First-principles data

compound	symmetry	system	functional	remark	result
β-Si3N4(0001) with 6.0 NH2 and 6.0 NH per nm², after adding 5.3 HCl per nm²	-	one impact of a neutral 25 eV Ar atom, incident along the normal, aimed at a point 0.1 Å from the highest Si atom, on a line that passes 1.22 Å from H 4.1 Å above the top and 0.33 Å from H 3.1 Å above the top, slab at 0 K	r2SCAN	not checked against measurements; a longer run might end differently; an atom too slow to escape was removed all the same; one trajectory, not a mean	lasting energy change (of the relaxed slab and whatever left it, at rest, over the untouched slab and the free projectile) 5.78 eV
amorphous phase of In-Ga-Zn-O with 1:3:2 cation stoichiometry	-	O atom (bonded to 1 In, 1 Ga and 1 Zn; 3.04 Å from the defect) at an O vacancy (charge +2; the missing O was bonded to 2 In, 1 Ga and 1 Zn; nearest metals Zn at 2.2 Å, In at 2.3 Å, In at 2.3 Å, Ga at 2.9 Å and Ga at 3.2 Å)	r2SCAN	not checked against measurements; a learned potential made the glass; without the cell's charged background, about 0.2 eV higher per unit of positive charge; with the core hole its sign may differ	initial-state O 1s binding-energy shift (relative to its element's mean in the defect-free film) 0.05 eV; initial-state O 1s binding-energy shift (relative to the same atom without the defect) 0.39 eV
substrate-free Hf₀.₅Zr₀.₅O₂ film with a thickness of 6 cation layers, cut parallel to the (010) plane of the polar Pca21 crystal	-	polar axis c, Hf and Zr in alternate planes, 2×1 cell, bare, doped with 1 La for Hf and 1 interstitial H per 53 Å² cell, dopants in the outermost cation layer	LDA on r2SCAN+rVV10 geometries	the same calculation in r2SCAN+rVV10 missed its lab check; the doped film is only metastable with the dopants in the middle; includes a lasting rearrangement of the host with the dopants in the middle	segregation energy from the film's middle (negative if favorable) -1.513 eV per La
non-crystalline SiO₂ carrying 4.1 OH per nm² of surface	-	Ge atom (in GeI2; bonded to 2 I, and to 2 O of the surface) of the adsorbed product of the step O-H* + O-GeI3* → (O)2GeI2* + HI (earlier: GeI4 binds at O-H and loses I as HI), θ = 0.69 nm⁻²	r2SCAN ΔSCF on r2SCAN+rVV10 geometries	its lab check passed, but had no case like this; one small patch, and a learned potential made the glass; the surface is metastable, as it has a lower form; a 3p hole stands in for the 3d one; the product may have lower forms	core-level Ge 3d5/2 binding energy (from the vacuum level of the adsorbate-free surface, calibrated to one measured line) 38.27 eV
hexagonal BN	-	V_{N}–Al_{B}, at the measured lattice, charge +1, atom: Al with 3 N at 1.77 to 2.14 Å, part of the defect	PBEsol ΔSCF on r2SCAN geometries	such values missed their lab check, which had only other elements	core-level Al 2p binding-energy shift (relative to Al on B's site at charge 0) 1.81 eV
α-AlF3(01-12) with one added AlF3 unit	-	ligand transfer F* + GeCl4 → Cl* + GeFCl3, which hands Cl to the added Al atom (originally bonded to 5 F), 1.92 nm² cell	transition-state theory on ωB97M-V//r2SCAN+rVV10	r2SCAN+rVV10 missed its lab check on barriers; a higher saddle may lie on the way; a lower path may exist; the barrier may be largely the molecule's release from another site; the products lie above the transition state	log10 of the rate of crossing the barrier in s⁻¹ (from the gas at 1 Torr, per free site, 150 °C) -6.5; log10 of the rate of crossing the barrier in s⁻¹ (from the gas at 1 Torr, per free site, 250 °C) -4.9; log10 of the rate of crossing the barrier in s⁻¹ (from the gas at 1 Torr, per free site, 350 °C) -3.7; log10 of the rate constant of crossing the barrier in s⁻¹ (from the adsorbed state, 150 °C) -2.6; log10 of the rate constant of crossing the barrier in s⁻¹ (from the adsorbed state, 250 °C) 0.5; log10 of the rate constant of crossing the barrier in s⁻¹ (from the adsorbed state, 350 °C) 2.6
otherwise clean GaAs(001)-β2(2×4)	-	reaction SiH3* → SiH2* + H* (decomposition of an adsorbed fragment; the group's H moves to a surface As atom that is three or more bonds from its site, and its Si atom bonds to a surface Ga atom that is two bonds from its site) at a threefold atom at the trench's edge and the dimer atom that it bears (Ga-SiH3 and As-H), 2.55 nm² cell	transition-state theory on rev-vdW-DF2//r2SCAN+rVV10	r2SCAN+rVV10 missed its lab check on barriers	log10 of the rate constant of crossing the barrier in s⁻¹ (400 °C) 0.6; log10 of the rate constant of crossing the barrier in s⁻¹ (550 °C) 2.7; log10 of the rate constant of crossing the barrier in s⁻¹ (700 °C) 4.2
clean TiN(100)	-	surface Ti atom (bonded to 5 N, and to C of the adsorbate; 0.2 Å above the adsorbate-free surface's top heavy atom) beside the adsorbed product of the step AlMe2Cl → AlMeCl* + Me*, θ = 0.86 nm⁻²	r2SCAN ΔSCF on r2SCAN+rVV10 geometries	its lab check passed, but had no case like this; the program warned about the relaxation's electronic state; its calibration, in a metal, may not carry over; the product may have lower forms	core-level Ti 2p3/2 binding energy (from the Fermi level, calibrated to one measured line) 455.17 eV
amorphous ternary oxide containing gallium and zinc in a mole ratio of 5 to 1	-	O atom (bonded to 2 Ga and 1 Zn at 1.86 to 1.89 Å), defect-free quenched configuration #5	r2SCAN	such values missed their lab check; a learned potential made the glass	quadrupole coupling C_Q of ¹⁷O 5.20 MHz; field-gradient asymmetry η 0.83
adsorbed CH₃CH(CH)N on Co/Si-terminated CoSi₂(110)	-	-	rev-vdW-DF2	-	shortest bond from adsorbate C to surface Si 1.95 Å; shortest bond from adsorbate N to surface Si 1.78 Å; longest C-H bond length within the adsorbate 1.11 Å; longest C-C bond length within the adsorbate 1.57 Å; C-N bond length within the adsorbate 1.48 Å
the reaction (CH3)3CNH2* → CH3C(CH2)(CH3)NH2* + H* on Mo(110) precovered with 2.3 acac per nm²	-	1.75 nm² cell, acac: acetylacetonate	harmonic transition-state theory on RPBE//rev-vdW-DF2	the layer has a lower arrangement that the search missed; may be too fast, as any rise to the separated fragments isn't counted; the reactant is unbound in this method, so this means little	log10 of the forward rate constant in s⁻¹ (200 °C) 3.0; log10 of the forward rate constant in s⁻¹ (300 °C) 4.7; log10 of the forward rate constant in s⁻¹ (400 °C) 5.9
Al(CH₃)I₂* dissociating to AlI₂* + CH₃* on Al/Cu-terminated η2 CuAl(001) in the b < c < a axis convention	-	-	harmonic transition-state theory on r2SCAN+rVV10//rev-vdW-DF2	the same calculation in rev-vdW-DF2 missed its lab check on barriers	log10 of the forward rate constant in s⁻¹ (200 °C) 5.9; log10 of the forward rate constant in s⁻¹ (300 °C) 7.0; log10 of the forward rate constant in s⁻¹ (400 °C) 7.8; log10 of the backward rate constant in s⁻¹ (300 °C, per site at unit coverages) 8.9; log10 of the reaction probability per collision from the gas (300 °C) 0.0
IrSi	Pnma	Sᵢ migration, S kicks out Si and takes its lattice site en route	RPBE on rescaled r2SCAN geometries	not checked against measurements	migration barrier for diffusion within the (100) plane (without zero-point energy) 1.64 eV; migration barrier for diffusion within the (100) plane (with zero-point energy from r2SCAN) 1.61 eV
Mg interstitial in a-Si₄O₅N₂	-	0 charge state, average over supercells	r2SCAN	a learned potential made the glass	net spin moment (at the transition state of migration) 0.0 μB; distance from Mg to its nearest atom (at the transition state of migration) 1.90 Å; strain energy of the glass (at the transition state of migration) 7.62 eV
RuSi	Pm-3m	Be diffusion by exchange with a vacancy, substituting for Ru, as a complex with a vacant Ru site	r2SCAN	this method missed its lab check; an upper bound	activation energy of diffusion at a fixed vacancy concentration 3.27 eV
antipolar orthorhombic (Pbca) HfO2 with Sc on 12.5% of the cation sites and compensating vacancies on 3.12% of the O sites	-	clamped to the polar phase's (001) plane at -2% biaxial strain, in its own lowest orientation, one quasi-random Hf28Sc4O62 cell	LDA	not checked against measurements	energy relative to the polar Pca21 film -38.3 meV per formula unit
adsorbed AlH(CH₃)₂ on the aluminum-terminated (110) surface of Al₃Ti already bearing 3.6 N(CH₃)₂ per square nanometer	-	surface cell area 1.4 nm²	optB88-vdW//rev-vdW-DF2	the same calculation in rev-vdW-DF2 missed its lab check on clean surfaces; the layer rearranges into a higher form than its reference, and a lower one may exist; an adsorbed state may be short-lived; it may split as it lands; it binds differently on the clean surface	change in adsorption energy from the clean surface (positive if weaker) 0.18 eV
perovskite SrHfO3 with 1 Sc for Hf and 1 F for O in 8 formula units	-	lowest arrangement found, stress-free, space group P1, pseudocubic axes a ≤ b ≤ c	r2SCAN+rVV10	this method missed its lab check	soft-mode frequency along a 211 cm-1; soft-mode share of the ionic permittivity along a 0.13
As₂Se₃	C2/m	Agᵢ defect	r2SCAN+rVV10 with HSE06 band edges	a lower state may be missing; this method missed its lab check on levels	zero phonon line (hole capture at charge -3) 0.57 eV; relaxation energy (hole capture at charge -3) 0.14 eV
zinc blende Al0.67Sc0.33N with As on 2.08% of the anion sites	-	stress-free, one quasi-random Al32Sc16N47As cell	LDA	not checked against measurements	lattice constant a 4.519 Å
Si-Cl cleavage reaction between the HF₂⁻ anion and halogen-etched silicon in aqueous media (cluster model: Si(SiH₃)₃-Cl)	-	1 extra explicit H2O, etchant concentration 1 mol/L, stepwise via adduct	ωB97M-V/C-PCM//B3LYP-D4	this method missed its lab check; with so few waters the separated reactants lie too high, so the etchant seems too reactive	Gibbs energy of the reactant complex relative to the separated reactants (25 °C) 16.3 kJ/mol; Gibbs energy of the first transition state relative to the separated reactants (Si-F forms, 25 °C) 17.1 kJ/mol; Gibbs energy of the intermediate relative to the separated reactants (adduct, 25 °C) -21.0 kJ/mol; Gibbs energy of the product complex relative to the separated reactants (25 °C) -28.7 kJ/mol
monoclinic HfO2	P21/c	Tc on Hf's site, charge -2, spin 1/2, about C1 symmetry, nucleus: Tc with 6 O at 2.07 to 2.33 Å, part of the defect and with the most spin	PBEsol on HSE06 geometries	not checked against measurements; the sign means little, as η is near 1	quadrupole coupling eQVzz/h of ⁹⁹Tc 24.0 MHz
product complex of the gas-phase ligand exchange MoO2(acac)2 + Zn(C2H5)2 → MoO2(C2H5)(acac) + Zn(C2H5)(acac)	-	singlet; acac: acetylacetonate	PBE0-D3(BJ)//ωB97X-D3(BJ)	not checked against measurements	enthalpy at 298 K relative to the separated reactants -101.9 kJ/mol
cubic rocksalt (B1) GaN with lithium and tantalum substituting 12.5% and 12.5% of the cations, respectively	-	fully relaxed Ga₃₆Li₆Ta₆N₄₈ supercell, one special quasi-random structure	r2SCAN	not checked against measurements	lattice constant a 4.264 Å